Computed values

Crystal; Symmetry; Case; Theory; Misfit strain for the best simple lattice match to TiN(001) [%]; in-plane strain for the best match to the TiN(001) substrate without symmetry breaking [%]; Lattice mismatch strain with TiN(001) for the best simple match that retains symmetry [%]; Minimal coincident interface area (MCIA) with TiN(001) at 2% tolerance [Å²]
ZrCu2Zn; Fm-3m; substrate: TiN(001); r²SCAN; 2.8; 2.8; 2.8; 152